Computed values

We ran the free ion's multiplets on Eu3InO [Pm-3m] and found that its effective paramagnetic moment μ_eff of the isolated f-electron ion at 300 K is 7.9 Bohr magnetons. When Sm3ThAs4 [Cmmm] is calculated with the free ion's multiplets, the effective paramagnetic moment μ_eff of the isolated f-electron ion at 300 K is 1.6 Bohr magnetons. We ran the free ion's multiplets on GdAu2 [I4/mmm] and found that its effective paramagnetic moment μ_eff of the isolated f-electron ion at 300 K is 7.9 Bohr magnetons. We ran the free ion's multiplets on rhombohedral SmOF and found that its effective paramagnetic moment μ_eff of the isolated f-electron ion at 300 K is 1.6 Bohr magnetons. We ran the free ion's multiplets on EuPd2Si2 [I4/mmm] and found that its effective paramagnetic moment μ_eff of the isolated f-electron ion at 300 K is 3.1 Bohr magnetons. We ran the free ion's multiplets on DyMg4O(BO3)3 [Cm] and found that its effective paramagnetic moment μ_eff of the isolated f-electron ion at 300 K is 10.6 Bohr magnetons.